r2SCAN on HSE06 geometries run on baddeleyite (zirconium oxide), Tc substituting for Zr, charge -3, spin 1, about C1 symmetry, nucleus: Zr with 7 O at 2.05 to 2.29 Å, 3.19 Å from the atom with the most spin (remark: not checked against measurements; this charge is never the stable one; the ground state is unsure) finished: ⁹¹Zr nuclear quadrupole coupling constant (NQCC) = -26.3 MHz